DFT results

NaHfAu2 [P4/nmm] was studied in r²SCAN, where its density equals 11.59 g/cm³, its energy above competing phases equals 162 meV/atom, its cohesive energy equals 3.90 eV/atom and its states at Fermi level equals 0.46 per eV per atom.
Within r²SCAN, Y3RuSi3 [C2/m] is found to have a mean energy of a set of vacancies of 1.98 eV.